Calculated properties

compound  space group  system  functional  remark  result
Mn₃Cu₃Se₈  R3̄m  Co-for-Cu substitution (4-fold site), 1/6 substitution  r2SCAN meta-GGA  -  density of states within about 0.4 eV of the Fermi level 0.495 states/eV per atom; spin polarisation near the Fermi level 28.88 %; net spin moment of the cell 20.59 μB; largest spin moment on one atom 3.455 μB
Ta₅Cu₄Ge₄  I4/m  -  PET-OMat-S (machine-learned potential)  -  volume 15.1 Å³/atom
WHfS₄  C2/m  -  rev-vdW-DF2  -  density of states within about 0.4 eV of the Fermi level 0.497 states/eV per atom
SrPd₂In  R3̄m  -  HSE06 hybrid DFT  doubtful  mean Fermi velocity 8.112 10⁵ m/s
Cr2WMoN4  P-6m2  -  HSE06 hybrid DFT  -  density of states within about 0.2 eV of the Fermi level 0.326 states/eV per atom
Ta₁₀Ga₆N  P3̄1m  Cd-for-Ga substitution, 1/12 substitution  DFT (PBEsol)  doubtful: the average over energy may be far from the value at the Fermi level itself, and can even change the other way  density of states within about 0.4 eV of the Fermi level 0.440 states/eV per atom
SrInAlTe₄  -  (100) slab, roughly 12 angstroms thick, using the ordered phase's crystallographic axes  HSE06 hybrid DFT  -  calculated band gap 1.83 eV
AgCuAu₂Sn₂  Cmme  -  r²SCAN+SOC  -  density of states within about 0.4 eV of the Fermi level 0.303 states/eV per atom